## HfAuIn (space group F-43m)
r2SCAN results
density: 12.25 g/cm³
energy above competing phases: -60 meV/atom
cohesive energy: 4.58 eV/atom

## LuMoO5H (space group C2/c, #15)
r2SCAN results
density: 4.37 g/cm³
energy above competing phases: 63 meV/atom
cohesive energy: 5.81 eV/atom

## WI3 (space group P63/mcm, #193)
r2SCAN+U+rVV10 results
density: 6.30 g/cm³
energy above competing phases: 25 meV/atom

## NiNa2O2 (space group Immm, #71), treated as non-magnetic
r2SCAN results
density: 3.74 g/cm³
cohesive energy: 3.88 eV/atom

## TiSiTe3 (space group P-1, #2)
r2SCAN results
density: 5.08 g/cm³
cohesive energy: 3.74 eV/atom

## Co2RhPt2 (space group P4/m)
r2SCAN results
density: 15.01 g/cm³
energy above competing phases: 27 meV/atom
cohesive energy: 5.34 eV/atom
states at Fermi level: 0.80 per eV per atom

## Cr2O5P (space group C2/c, #15)
r2SCAN+U results
density: 3.99 g/cm³
energy above competing phases: 40 meV/atom

## K4RbCsP2 (space group R-3m, #166)
r2SCAN+rVV10 results
density: 2.85 g/cm³
cohesive energy: 1.90 eV/atom

## Co11Th (space group I41/amd, #141)
r2SCAN results
density: 9.73 g/cm³
energy above competing phases: -23 meV/atom
cohesive energy: 4.90 eV/atom
states at Fermi level: 0.55 per eV per atom

## C28P20S9 (space group P3, #143), treated as non-magnetic
r2SCAN+rVV10 results
density: 2.30 g/cm³
cohesive energy: 5.52 eV/atom
states at Fermi level: 0.004 per eV per atom

## RuV3P4 (space group Pmna, #53)
r2SCAN results
density: 5.87 g/cm³
energy above competing phases: 56 meV/atom
cohesive energy: 5.03 eV/atom
states at Fermi level: 0.47 per eV per atom

## ZnCaSbF (space group P4/nmm, #129)
PBE results
density: 4.99 g/cm³
energy above competing phases: 47 meV/atom
cohesive energy: 3.42 eV/atom

## In5CoLa (space group P4/mmm, #123)
r2SCAN results
density: 7.77 g/cm³
energy above competing phases: 14 meV/atom
cohesive energy: 3.28 eV/atom
states at Fermi level: 0.44 per eV per atom

## ZnCl2 (space group R-3m, #166)
r2SCAN+rVV10 results
density: 3.60 g/cm³
cohesive energy: 2.84 eV/atom
experimental value: ZnCl2 (phase not stated): cohesive energy = 188.6 kcal/mol (298 K, atomization enthalpy); ZnCl2 (tetragonal): density = 2.91 g/cm³ (298 K)

## Sn2PbClF5 (space group Cm, #8)
r2SCAN+rVV10 results
density: 5.91 g/cm³
energy above competing phases: 17 meV/atom
cohesive energy: 4.06 eV/atom

## ZnCdBa (space group P63/mmc, #194)
r2SCAN results
density: 5.62 g/cm³
energy above competing phases: 51 meV/atom
cohesive energy: 1.79 eV/atom
states at Fermi level: 0.74 per eV per atom

## Pt3Ta (space group Pm-3m, #221)
PBE results
density: 19.90 g/cm³
energy above competing phases: 182 meV/atom
cohesive energy: 6.73 eV/atom
states at Fermi level: 1.40 per eV per atom

## FeAgCsF6 (space group P41, #76)
r2SCAN+rVV10 results
density: 4.57 g/cm³
energy above competing phases: 20 meV/atom
cohesive energy: 3.92 eV/atom

## PdK2Cl6 (space group I4/m, #87)
PBE results
density: 2.65 g/cm³
energy above competing phases: -93 meV/atom
cohesive energy: 2.76 eV/atom

## Au3Pt5Ca4 (space group P2/m, #10)
r2SCAN results
density: 12.26 g/cm³
energy above competing phases: 39 meV/atom
cohesive energy: 4.80 eV/atom
states at Fermi level: 0.40 per eV per atom

## Co3Se4O10Cl2 (space group C2/m, #12)
r2SCAN results
density: 4.27 g/cm³
energy above competing phases: -9 meV/atom
cohesive energy: 3.83 eV/atom

## ZrCuNaS3 (space group Cmcm, #63)
r2SCAN+rVV10 results
density: 3.96 g/cm³
energy above competing phases: -18 meV/atom
cohesive energy: 4.83 eV/atom

## Cd2(CN2)F2 (space group P2/m)
r2SCAN results
density: 4.86 g/cm³
cohesive energy: 4.05 eV/atom

## Sn2MgYb2Li (space group P-6m2, #187)
r2SCAN results
density: 6.91 g/cm³
energy above competing phases: 36 meV/atom
cohesive energy: 2.92 eV/atom
states at Fermi level: 1.42 per eV per atom

## AcBC2N2 (space group P-1)
PBEsol results
density: 5.41 g/cm³

## Fe2Ba3O5Br2 (space group I213, #199)
r2SCAN+rVV10 results
density: 5.02 g/cm³
energy above competing phases: -22 meV/atom
cohesive energy: 5.27 eV/atom

## Fe3B (space group Cmcm, #63)
PBE results
density: 7.61 g/cm³
energy above competing phases: 18 meV/atom
cohesive energy: 5.46 eV/atom
states at Fermi level: 0.79 per eV per atom
experimental value: Fe3B (tetragonal, I-4): density = 7.3 g/cm³ (theoretical density)

## LuHBr2 (space group P63/mmc, #194)
PBE results
density: 5.67 g/cm³
energy above competing phases: -8 meV/atom
cohesive energy: 3.75 eV/atom

## YRu2As2 (space group I4/mmm)
r2SCAN results
density: 8.39 g/cm³
energy above competing phases: 75 meV/atom
cohesive energy: 5.28 eV/atom
states at Fermi level: 0.41 per eV per atom

## BeCO3 (space group P3121)
r2SCAN results
density: 2.64 g/cm³
energy above competing phases: 32 meV/atom
cohesive energy: 6.01 eV/atom

## double perovskite MoFeBa2O6
r2SCAN+U results
density: 6.44 g/cm³
energy above competing phases: -10 meV/atom

## Mg2PdO4 (space group Imma)
r2SCAN results
density: 4.77 g/cm³
cohesive energy: 4.63 eV/atom